Computed values

Crystal & Space group & Case & Functional & Remark & Result \\
\hline
HfO$_{4}$Zr & Pc & N-on-O substitution complexed with a Ti-on-Hf substitution, polar orthorhombic phase, Hf and Zr in alternate (001) planes, charge +1, on the O site with 2 Hf at 2.04 to 2.14 Å and 1 Zr at 2.17 Å, atom: N with 1 O at 1.51 Å, 1 Ti at 2.09 Å, 1 Hf at 2.18 Å and 1 Zr at 2.32 Å, part of the defect & r2SCAN ΔSCF & such values missed their lab check & N 1s XPS chemical shift vs. N on the O site (q = -1) 2.75 eV; initial-state component of the N 1s XPS chemical shift, referenced to nitrogen substituting for oxygen in the -1 charge state 2.63 eV; final-state contribution to the N 1s core-level shift relative to N on the O site in charge state -1 0.12 eV \\
HfO$_{4}$Si & I4$_{1}$/amd & Ta in an interstitial position & G0W0 from r2SCAN + r2SCAN relaxation energies & a lower state may be missing; spin-orbit coupling matters here, and is left out; less sure for a partly filled d or f shell; the host's gap may be too narrow; not converged with the cell's size; not checked against measurements & charge-state transition level (+2/+1) referenced to the VBM 5.13 eV; charge-state transition level (−1/−2) referenced to the VBM 6.65 eV \\
WBr5* + H* → WBr4* + HBr* step on Si-terminated WSi2(112) (tetragonal phase) at 7.2 nm⁻² H precoverage & - & 1.24 nm² cell & rev-vdW-DF2 & the barrier may be too high, as the path starts above the reactants' lowest state; the layer rearranges into a higher form than its reference, and a lower one may exist & length of the breaking W-Br bond in the transition state 3.51 Å; TS Br···H distance (bond formation) 1.50 Å; abs(ν$_{imag}$) at the TS, rigid slab 52 cm-1; q$_{ads}$(TS), net Bader charge -0.64 e; E$_{ZPE}$(TS) − E$_{ZPE}$(IS) -0.07 eV \\
otherwise H-covered Si(110) & - & loss peak (mostly the Si-H stretch of SiH bonded to Ge and two Si) in the infrared difference spectrum (after less before, reacting groups only, field normal to the surface, 20 cm-1 line width) of the step SiHCl3(g) → SiHCl2* + Cl* (at two bonded surface atoms (bare Ge and bare Ge)), 1.3 nm² cell & r2SCAN+rVV10 & the product may have lower forms & vibrational frequency in the harmonic approximation 2131 cm-1 \\